{"formula": "BaSrCu2Se2F2", "sg": "P4mm", "case": "O on F's site", "xc": "HSE06", "ε(0/-) − E_v [eV]": 0.10, "E_c − ε(0/-) [eV]": 2.43}